Computed values

formula, symmetry, system, method, calculated gap between filled and empty levels [eV]
WMoSe3Te, P3m1, "neutral W vacancy, 24-atom cell", HSE06 hybrid DFT, 0.158